Task: estimate the r2SCAN+rVV10 shifted to the HSE06 gap result for SrSI (space group C2/m).
Answer: index of refraction for b-polarized light (589 nm) 1.96, refractive index at 589 nm in a direction 40° from the a axis 1.96 and index of refraction at 589 nm for light polarized 25° from the c-axis 2.26